First-principles data

Crystal; Symmetry; Case; Theory; Remark; Result
Al3Ir; P6_3/mmc; complex of one Al atom on an Ir site and one Ir vacancy; RPBE + transition-state theory with r²SCAN vibrations; "the same calculation in r2SCAN missed its lab check on diffusion in compounds; its lowest form is Al vacancy plus 2 × Al on Ir's site; a lower path may exist; may depend on the cell's size; may not be converged with the cell's size; the crystal distorts easily, so it may depend on the cell; an unusually large prefactor, for which the harmonic approximation is untested"; log10 of the defect's own diffusion coefficient in cm²/s at 300 °C (in the basal plane) -29.2
the Pt vacancy on Si-terminated I4/mmm Pt2Si(110); -; ideal cut, lowest-energy termination; RPBE + transition-state theory with r²SCAN vibrations; the same calculation in r2SCAN missed its lab check on pure metals' adatoms; "log10 of the defect's own diffusion coefficient in cm²/s at 300 °C (along [-110]) -9.2; log10 of the surface mass-transport diffusivity δD in cm³/s at 100 °C (along [-110], stoichiometric crystal) -27.3; log10 of the surface mass-transport diffusivity δD in cm³/s at 300 °C (along [-110], stoichiometric crystal) -21.3; log10 of the surface mass-transport diffusivity δD in cm³/s at 400 °C (along [-110], stoichiometric crystal) -19.7"
IrSi; Pnma; vacant Ir site; RPBE + transition-state theory with r²SCAN vibrations; "the same calculation in r2SCAN missed its lab check on diffusion in compounds; the perfect crystal would probably distort at 0 K; a lower path may exist; the crystal distorts easily, so it may depend on the cell"; log10 of the defect's own diffusion coefficient in cm²/s at 300 °C (along a) -24.9